Simulation summary

formula; case; theory; remark; n_bb,broken per simulation cell
initially bare surface of amorphous InGaZnO₄ with sulfur replacing 0.9 oxygen atoms per square nanometer; 1.16 nm² cell; r²SCAN+rVV10; one patch of a glass that a learned potential made; 0.0
initially bare Ag(100), after adsorbing 0.8 Cl per nm²; 1.33 nm² cell; r²SCAN+rVV10; -; 0.0
rearranged form of amorphous Si3N4 with F and NH, after replacing 3.4 N per nm² by 3 F each; 1.16 nm² cell; r²SCAN+rVV10; "a rebuilt layer, which a real surface needn't reach; one patch of a glass that a learned potential made"; 5
initially bare bixbyite In₂O₃(111) surface at an adsorbed HBr coverage of 6.8 nm⁻²; 1.78 nm² cell; r²SCAN+rVV10; a rebuilt layer, which a real surface needn't reach; 10
structurally rearranged OH-functionalized amorphous SiO₂ surface following OH-to-F ligand exchange at 2.8 nm⁻²; 1.45 nm² cell; r²SCAN+rVV10; one patch of a glass that a learned potential made; 0.0
initially clean Al(110) after adsorption of 8.9 F atoms per nm²; 0.90 nm² cell; r²SCAN+rVV10; a rebuilt layer, which a real surface needn't reach; 14
initially clean Cu(110) after adsorption of 5.6 Br atoms per nm²; 0.72 nm² cell; r²SCAN+rVV10; -; 0.0
initially clean monoclinic ZrO₂(-111) with 5.3 HF per nm² adsorbed; 1.33 nm² cell; r²SCAN+rVV10; a rebuilt layer, which a real surface needn't reach; 5
initially bare a-HfO₂ after replacement of 0.8 O/nm² with F (2 F per O replaced); 1.20 nm² cell; r²SCAN+rVV10; one patch of a glass that a learned potential made; 0.0
initially clean Mo(110) after adsorption of 14.3 Br atoms per nm²; 0.84 nm² cell; r²SCAN+rVV10; a rebuilt layer, which a real surface needn't reach; 6
initially clean Ru(0001) after adsorption of 23.8 H atoms per nm²; 0.76 nm² cell; r²SCAN+rVV10; -; 0.0
F-adsorbed cubic TaN(100) (θ = 2.6 F/nm², initially adsorbate-free surface); 0.77 nm² cell; r²SCAN+rVV10; the starting surface has a lower form; 0.0
H-covered TiN(100) at a coverage of 22.4 H atoms/nm², starting from the clean surface; 0.71 nm² cell; r²SCAN+rVV10; a rebuilt layer, which a real surface needn't reach; 12
initially bare diamond(100), with symmetric dimers (2×1), after adsorbing 1.0 O per nm²; 1.01 nm² cell; r²SCAN+rVV10; r2SCAN+rVV10's magnetism here may be an artefact; 0.0
initially clean Ir(111) after adsorption of 5.2 N atoms per nm²; 0.76 nm² cell; r²SCAN+rVV10; -; 0.0
OH-terminated β-Ga₂O₃(010) (5.8 terminal and 5.8 bridging groups per nm²) after exchange of 0.7 OH groups per nm² for fluorine; 1.37 nm² cell; r²SCAN+rVV10; -; 0.0